| Formula | Space group | Method | Result |
|---|---|---|---|
| Co2Pt2V | Cmcm | r2SCAN with spin–orbit coupling | E_MAE 1.1 meV per magnetic atom |
| NaBr2Cl6 | C2/c | r2SCAN+rVV10 | computed min. direct gap 0.20 eV |
| GeIrSr4 | C2/c | DFT (r2SCAN) | net spin moment 0.00 μB/atom |
| FeNiIr6 | P4/mmm | r2SCAN with spin–orbit coupling | magnetocrystalline anisotropy K 1.69 MJ/m³; E_MAE 0.58 meV per magnetic atom; anisotropy field 18 T; hardness parameter κ 6.16; BH_max limit 11 kJ/m³ |